First-principles data

NbScSr$_{2}$O$_{6}$ [#87], -1.5% uniaxial strain parallel to [100] by DFT (r2SCAN) → strain energy per atom 2.215 meV atom⁻¹, axial stress under uniaxial loading (tensile positive) -3.376 GPa
wurtzite gallium antimonide by DFT (PBE) → arithmetic mean of the Voigt and Reuss shear moduli 28.22 GPa, E$_{Hill}$ 70.05 GPa, elastic constant C$_{11}$ 86.15 GPa, elastic constant C$_{12}$ 28.79 GPa, elastic constant C$_{13}$ 18.84 GPa, elastic constant C$_{33}$ 100.7 GPa [lab value: GaSb (zincblende, F-43m): shear modulus 35.4 GPa (isotropic polycrystal average), Young's modulus 88 GPa (isotropic polycrystal average)]
Nb$_{4}$TaZrN$_{6}$ [#156], +1.5% isotropic strain within the (0001) plane by DFT (PBEsol) → near-Fermi-level density of states (DOS, window half-width ≈ 0.4 eV) 0.267 states/eV per atom, strain energy per atom 10.15 meV atom⁻¹, average in-plane stress (σ$_{xx}$ + σ$_{yy}$)/2 (tensile > 0) 10.26 GPa
VBa$_{2}$SbO$_{6}$ [#123] by DFT (PBEsol) → near-Fermi-level density of states (DOS, window half-width ≈ 0.2 eV) 0.273 states/eV per atom, spin polarisation in the vicinity of the Fermi level 76.70 %, arithmetic mean of the Voigt and Reuss shear moduli 96.90 GPa, E$_{Hill}$ 239.8 GPa, elastic constant C$_{11}$ 276.5 GPa, elastic constant C$_{12}$ 89.90 GPa
ZnSr$_{2}$N$_{2}$ [#139], +2% isotropic strain within the (100) plane by GW (G0W0 from PBE) → calculated band gap 1.4 eV
AlIn$_{4}$P$_{5}$ [#160] by DFT (PBEsol) → cell volume per atom 24 Å³ per atom
Hf$_{3}$SSe$_{5}$ [#156], at p = 1 GPa by PBE+D3(BJ) → cell volume per atom 23 Å³ per atom
MnPtAgAl [F-43m] by PW91 → calculated band gap 0.0 eV